First-principles data

RPBE//rev-vdW-DF2 gives the elementary step CH3OH(ad) → CH2OH(ad) + H(ad) on acac-modified Mo(321) (ligand density 1.8 nm⁻²) (1.67 nm² cell, acac: acetylacetonate) (remark: the layer has a lower arrangement that the search missed; the clean surface's cell may differ in width) a TS energy shift, covered minus clean surface, gas-referenced of 0.12 eV.
r2SCAN+rVV10//rev-vdW-DF2 predicts that the reaction Ir(C2H4)2(Cp)* → Ir(C2H4)2* + (Cp)* on Ir(211) precovered with 5.5 H per nm² (cell cross-section 1.82 nm^2) (remark: the same calculation in rev-vdW-DF2 missed its lab check on clean surfaces' barriers; the barrier may be far too high, as the path may not begin at the reactant's lowest pose; the clean surface was searched harder than the layer) has a TS energy shift, covered minus clean surface, gas-referenced of 3.24 eV.
rev-vdW-DF2 gives the reaction HI* → H* + I* on Si-terminated PtSi(011) (axes b < a < c) precovered with 6.3 I per nm² (cell cross-section 1.58 nm^2) (remark: this method missed its lab check on clean surfaces' barriers; the surface itself rearranges; the clean surface's value is doubtful) a TS energy shift, covered minus clean surface, gas-referenced of 0.84 eV.
optB88-vdW//rev-vdW-DF2 gives SiCl4* → SiCl3* + Cl* on a RuSi(110) slab (CsCl type, Ru/Si-terminated) with a preadsorbed Cl coverage of 6.2 nm⁻² (cell cross-section 0.97 nm^2) (remark: the same calculation in rev-vdW-DF2 missed its lab check on clean surfaces' barriers; the search may have missed a lower arrangement of the layer; DFT didn't follow the whole path; the clean surface's value is doubtful) a TS energy shift, covered minus clean surface, gas-referenced of 0.88 eV.
r2SCAN+rVV10//rev-vdW-DF2 gives the reaction N2H4* → NH2NH* + H* on Ru(0001) precovered with 1.3 DMBD per nm² (1.59 nm² cell, dmbd: 2,3-dimethylbutadiene) (remark: the same calculation in rev-vdW-DF2 missed its lab check on clean surfaces' barriers; the clean surface's cell may differ in width) a TS energy shift, covered minus clean surface, gas-referenced of 0.30 eV.
RPBE//rev-vdW-DF2 gives *TiCl4 + *H → *TiCl3 + *HCl on C54-TiSi2(111), Si-terminated, with 17.6 H/nm² preadsorbed (cell cross-section 1.36 nm^2) (remark: the layer has a lower arrangement that the search missed; the barrier may be too high, as the path starts above the reactants' lowest state; the surface itself rearranges; the layer rearranges into a higher form than its reference, and a lower one may exist; the search may have missed a lower arrangement of the layer; may include a further rebuilding of the surface; it binds differently on the clean surface) a TS energy shift, covered minus clean surface, gas-referenced of 0.86 eV.
optB88-vdW//rev-vdW-DF2 gives the reaction Si3H8* → SiH3SiH2* + SiH3* on Si-terminated MnP-type RhSi(011) (b < a < c) with 12.6 Si per nm² preadsorbed (cell cross-section 1.58 nm^2) (remark: the same calculation in rev-vdW-DF2 missed its lab check on clean surfaces' barriers; the search may have missed a lower arrangement of the layer; it binds differently on the clean surface; the clean surface's value is doubtful) a TS energy shift, covered minus clean surface, gas-referenced of 0.31 eV.
RPBE//rev-vdW-DF2 gives the reaction TiCpCl3* → Ti(cyclo[CCHCHCHCH])Cl3* + H* on Al-terminated Al3Ti(110) precovered with 8.6 Cl per nm² (cell cross-section 1.4 nm^2) (remark: the surface itself rearranges; the layer rearranges into a higher form than its reference, and a lower one may exist; may include a further rebuilding of the surface; the layer is metastable; it binds differently on the clean surface) a TS energy shift, covered minus clean surface, gas-referenced of 2.16 eV.
optB88-vdW//rev-vdW-DF2 predicts that the surface step Si2H6* + Cl* → SiH3SiH2* + HCl* on the Si-terminated Mo3Si(110) surface carrying 8.9 preadsorbed Cl per nm² (cell cross-section 1.35 nm^2) (remark: the same calculation in rev-vdW-DF2 missed its lab check on clean surfaces' barriers; the barrier may be too high, as the path starts above the reactants' lowest state; the surface itself rearranges; the layer rearranges into a higher form than its reference, and a lower one may exist; the clean surface was searched harder than the layer; it binds differently on the clean surface) has a TS energy shift, covered minus clean surface, gas-referenced of 3.64 eV.
optB88-vdW//rev-vdW-DF2 gives the elementary step HCOOH(ad) → COOH(ad) + H(ad) on acac-modified Rh(111) (ligand density 1.9 nm⁻²) (1.57 nm² cell, acac: acetylacetonate) (remark: the same calculation in rev-vdW-DF2 missed its lab check on clean surfaces' barriers; the clean surface's value is doubtful; the clean surface's cell may differ in width) a TS energy shift, covered minus clean surface, gas-referenced of -0.12 eV.
RPBE//rev-vdW-DF2 predicts that MoCl5* → MoCl4* + Cl* on I-precovered, Si-terminated tetragonal MoSi2(112) (5.6 I/nm²) (cell cross-section 1.24 nm^2) (remark: the surface itself rearranges; the layer rearranges into a higher form than its reference, and a lower one may exist; the search may have missed a lower arrangement of the layer; it binds differently on the clean surface; the top lies below the separated reactants or products) has a TS energy shift, covered minus clean surface, gas-referenced of 2.87 eV.
rev-vdW-DF2 predicts that Si3H8* → SiH3SiH2SiH2* + H* on Si-terminated NbSi2(10-12) with 13.7 Si/nm² preadsorbed (cell cross-section 1.53 nm^2) (remark: this method missed its lab check on clean surfaces' barriers; the layer has a lower arrangement that the search missed; it binds differently on the clean surface) has a TS energy shift, covered minus clean surface, gas-referenced of 1.60 eV.